DFT results

Q: What does harmonic transition-state theory on optB88-vdW//rev-vdW-DF2 give for the surface reaction MoO₂(C₂H₅)I_ads → MoO₂I_ads + C₂H₅_ads over Mo(110) (remark: the same calculation in rev-vdW-DF2 missed its lab check on barriers)?
A: The log10 of the forward rate constant in s⁻¹ (200 °C) is 8.4, the log10 of the forward rate constant in s⁻¹ (300 °C) is 9.1 and the log10 of the forward rate constant in s⁻¹ (400 °C) is 9.7.

Q: What does harmonic transition-state theory on RPBE//rev-vdW-DF2 give for CH₂C(C)CH(a) → CH₂C(C)C(a) + H(a) on the Ru(0001) facet?
A: The log10 of the forward rate constant in s⁻¹ (200 °C) is 5.2, the log10 of the forward rate constant in s⁻¹ (300 °C) is 6.6, the log10 of the forward rate constant in s⁻¹ (400 °C) is 7.6 and the log10 of the backward rate constant in s⁻¹ (300 °C, per site at unit coverages) is 8.4.

Task: estimate the harmonic transition-state theory on r²SCAN+rVV10//rev-vdW-DF2 result for the CH₃C(O)₂CHC(CH₂)O* + O* → CH₃C(O)₂CC(CH₂)O* + OH* step on the (211) surface of Rh (remark: the same calculation in rev-vdW-DF2 missed its lab check on barriers; the slab's lower magnetic state isn't used).
Answer: log10 of the forward rate constant in s⁻¹ (200 °C, per site at unit coverages) -3.7, log10 of the forward rate constant in s⁻¹ (300 °C, per site at unit coverages) -0.8, log10 of the forward rate constant in s⁻¹ (400 °C, per site at unit coverages) 1.3 and log10 of the backward rate constant in s⁻¹ (300 °C, per site at unit coverages) -2.3